Formula	Space group	System	Theory	Maximum local spin moment [μ_B]
CeRuPO	P4/nmm	at 10 GPa	DFT-PBEsol	0.190
CoB2GeO6	R-3	-	PBE+U	2.760
VZrSe4	P-6m2	-	vdW-DF2	1.173
Bi4CoAl7O18	P2	-	PBE+U	0.000